r²SCAN gives K$_{3}$CdF$_{6}$ (P2$_{1}$/c, No. 14) a ρ × λ (worst axis) of 88.6 ×10⁻¹⁶ Ω m² and a spin polarization P of the electric current of -100 %.
r2SCAN+rVV10 gives C$_{13}$H$_{17}$ClN$_{2}$O (P$\bar{1}$, No. 2) a m*$_{DOS}$ (electrons) of 4.6 mₑ, a conduction band effective density of states N$_{c}$ at 300 K of 2.5e+20 cm⁻³, an energy separation to the next conduction band of 0.01 eV, a hole mass of 8.9 mₑ, a density of states effective mass of holes of 10 mₑ and an effective valence band density of states (300 K) of 8.3e+20 cm⁻³.
r²SCAN gives Sr$_{2}$Ga$_{3}$Si (Fmmm, No. 69) a density of electronic states at ε$_{F}$ of 0.24 per eV per atom.
r2SCAN shifted to the HSE06 gap gives Li2ZrWN4 (Pmn21) an optical absorption edge at 1 μm⁻¹ (direct transitions only) of 3.48 eV, a theoretical absorption onset energy minus bandgap of 0.32 eV, an optical absorption edge at 10 μm⁻¹ (direct transitions only) of 3.76 eV, an α$_{dir}$(589 nm) of 0.00 per μm and a theoretical maximum power conversion efficiency of a 0.5 μm thick solar cell from direct absorption of 1.2 %.
r2SCAN+rVV10 predicts that La10Ga5Br4 (I4/mcm) has a density of electronic states at ε$_{F}$ of 0.44 per eV per atom.
r²SCAN gives Sr$_{2}$Ni$_{4}$InSn$_{3}$ (P$\bar{4}$m2, No. 115) an ε$_{2}$ at 0.5 eV excluding the intraband (Drude) term of 76, an ε$_{2}$ at 0.75 eV excluding the intraband (Drude) term of 39, an ε$_{2}$ at 1 eV excluding the intraband (Drude) term of 27, an ε$_{2}$ at 1.25 eV excluding the intraband (Drude) term of 18, an ε$_{2}$ at 1.5 eV excluding the intraband (Drude) term of 15 and an ε$_{2}$ at 2 eV excluding the intraband (Drude) term of 10.
r2SCAN+SOC predicts that Ba$_{2}$ScO$_{3}$Cl (P4/nmm, No. 129) has a hole-band spin splitting of 0.00 meV, a coefficient α of the SOC-induced valence-band spin splitting of 0.00 eV Å, a conduction-electron spin splitting of 0.00 meV and a SOC-induced spin-splitting parameter α (conduction band) of 0.00 eV Å.
r²SCAN gives WRh$_{2}$Ir (Ama2, No. 40) a reflectance at 450 nm of 65 %, a reflectance at 550 nm of 62 %, a reflectance at 633 nm of 61 % and a reflectance at 650 nm of 61 %.